DFT-PBEsol run on triclinic ordered Cd₀.₇₅Hg₀.₂₅Se₀.₂₅S₀.₇₅ in P1 finished: hole mass (harmonic mean over directions) = 0.129 m_e, energy relative to the Amm2 order = 1.924 meV/atom